First-principles data

| Compound | Symmetry | Method | Formation energy [eV/atom] |
|---|---|---|---|
| tetragonal NiPdCu4Zn6 | I4/mmm | r2SCAN | -0.2 |